DFT results

Zr at the Σ5 (210)[001] symmetric tilt grain boundary in bcc Mo, one solute atom per 0.89 nm² by r2SCAN meta-GGA (remark: not checked against measurements) => surface segregation energy from a substitutional site in bulk Mo, solute at its most stable site on either fracture surface (negative if bound) -1.29 eV